Calculated properties

- orthorhombic Au5SrGe2 (Immm): r²SCAN Au 5d orbital occupancy per atom 9.7, DOS-weighted average of E − EF over occupied Au 5d states -4.64 eV, Ge 4s orbital occupancy per atom 1.6, DOS-weighted average of E − EF over occupied Ge 4s states -8.89 eV, Ge 4p orbital occupancy per atom 3.2, DOS-weighted average of E − EF over occupied Ge 4p states -3.62 eV
- TaNb2O7F (Cmmm): r²SCAN Ta 5d orbital occupancy per atom 2.2, barycentre of the filled part of the Ta 5d band referenced to the valence band edge Ev -4.05 eV, Nb 4d orbital occupancy per atom 2.4, barycentre of the filled part of the Nb 4d band referenced to the valence band edge Ev -4.14 eV, O 2p orbital occupancy per atom 4.8, barycentre of the filled part of the O 2p band referenced to the valence band edge Ev -2.67 eV
- monoclinic C15H16N2O5 (P21): r2SCAN+rVV10 N 2p orbital occupancy per atom 2.9, barycentre of the filled part of the N 2p band referenced to the valence band edge Ev -7.94 eV
- tetragonal Rh4MgLa2P3 (P-4m2): r²SCAN La 5d orbital occupancy per atom 2.2, DOS-weighted average of E − EF over occupied La 5d states -3.05 eV, La 4f orbital occupancy per atom 0.2, DOS-weighted average of E − EF over occupied La 4f states -2.18 eV, Rh 4d orbital occupancy per atom 8.4, DOS-weighted average of E − EF over occupied Rh 4d states -3.08 eV
- La2Cu3AuAl4 (P-4m2): r²SCAN La 5d orbital occupancy per atom 2.3, DOS-weighted average of E − EF over occupied La 5d states -2.08 eV, La 4f orbital occupancy per atom 0.1, DOS-weighted average of E − EF over occupied La 4f states -1.70 eV, Cu 3d orbital occupancy per atom 9.7, DOS-weighted average of E − EF over occupied Cu 3d states -3.28 eV
- monoclinic TiCs3Br6 (C2/c): r2SCAN+U+rVV10 Cs 5p orbital occupancy per atom 6.0, barycentre of the filled part of the Cs 5p band referenced to the valence band edge Ev -7.54 eV, Ti 3d orbital occupancy per atom 2.4, barycentre of the filled part of the Ti 3d band referenced to the valence band edge Ev -2.03 eV, Br 4p orbital occupancy per atom 5.6, barycentre of the filled part of the Br 4p band referenced to the valence band edge Ev -2.10 eV
- tetragonal Al2Y5Ge (I4/mcm): r²SCAN Y 4d orbital occupancy per atom 2.0, DOS-weighted average of E − EF over occupied Y 4d states -1.51 eV, Al 3p orbital occupancy per atom 2.5, DOS-weighted average of E − EF over occupied Al 3p states -1.68 eV, Ge 4s orbital occupancy per atom 1.4, DOS-weighted average of E − EF over occupied Ge 4s states -8.33 eV
- monoclinic RhAuTe4 (P2/m): r2SCAN+rVV10 Au 5d orbital occupancy per atom 9.5, DOS-weighted average of E − EF over occupied Au 5d states -5.20 eV, Rh 4d orbital occupancy per atom 8.3, DOS-weighted average of E − EF over occupied Rh 4d states -3.06 eV, Te 5s orbital occupancy per atom 1.9, DOS-weighted average of E − EF over occupied Te 5s states -11.85 eV
- monoclinic NbKOBr2Cl2 (C2): r2SCAN+rVV10 K 3p orbital occupancy per atom 6.0, barycentre of the filled part of the K 3p band referenced to the valence band edge Ev -11.80 eV, Nb 4d orbital occupancy per atom 2.9, barycentre of the filled part of the Nb 4d band referenced to the valence band edge Ev -3.22 eV, O 2p orbital occupancy per atom 4.7, barycentre of the filled part of the O 2p band referenced to the valence band edge Ev -3.16 eV
- monoclinic Pb5Bi17O43P5 (Cm): r²SCAN Bi 6p orbital occupancy per atom 1.4, barycentre of the filled part of the Bi 6p band referenced to the valence band edge Ev -3.48 eV, P 3p orbital occupancy per atom 1.1, barycentre of the filled part of the P 3p band referenced to the valence band edge Ev -5.05 eV, O 2p orbital occupancy per atom 5.0, barycentre of the filled part of the O 2p band referenced to the valence band edge Ev -2.62 eV
- trigonal AgCoNa2H6 (P-3m1): r²SCAN Co 3d orbital occupancy per atom 8.0, barycentre of the filled part of the Co 3d band referenced to the valence band edge Ev -0.78 eV, Ag 4d orbital occupancy per atom 9.8, barycentre of the filled part of the Ag 4d band referenced to the valence band edge Ev -3.15 eV, H 1s orbital occupancy per atom 1.3, barycentre of the filled part of the H 1s band referenced to the valence band edge Ev -3.22 eV
- orthorhombic Ni3Ca3Si2 (Pnma): r²SCAN Ni 3d orbital occupancy per atom 9.0, DOS-weighted average of E − EF over occupied Ni 3d states -2.06 eV, Si 3p orbital occupancy per atom 3.6, DOS-weighted average of E − EF over occupied Si 3p states -3.11 eV
- orthorhombic CaTl2CsCl5 (Immm): r2SCAN+rVV10 Cs 5p orbital occupancy per atom 6.0, barycentre of the filled part of the Cs 5p band referenced to the valence band edge Ev -6.79 eV, Tl 6s orbital occupancy per atom 2.0, barycentre of the filled part of the Tl 6s band referenced to the valence band edge Ev -3.00 eV, Tl 6p orbital occupancy per atom 0.7, Cl 3p orbital occupancy per atom 5.6
- tetragonal BaCu4TiO17P4 (P4/nmm): r2SCAN+U P 3p orbital occupancy per atom 1.0, barycentre of the filled part of the P 3p band referenced to the valence band edge Ev -5.38 eV, O 2p orbital occupancy per atom 5.1, barycentre of the filled part of the O 2p band referenced to the valence band edge Ev -3.07 eV
- trigonal PbAg2Rb3Cl9 (P-3m1): r2SCAN+rVV10 Rb 4p orbital occupancy per atom 6.0, DOS-weighted average of E − EF over occupied Rb 4p states -10.07 eV, Ag 4d orbital occupancy per atom 9.6, DOS-weighted average of E − EF over occupied Ag 4d states -3.23 eV, Pb 6s orbital occupancy per atom 1.7, DOS-weighted average of E − EF over occupied Pb 6s states -7.10 eV
- orthorhombic IrRuMg4La2 (Amm2): r²SCAN Ir 5d orbital occupancy per atom 8.5, DOS-weighted average of E − EF over occupied Ir 5d states -2.36 eV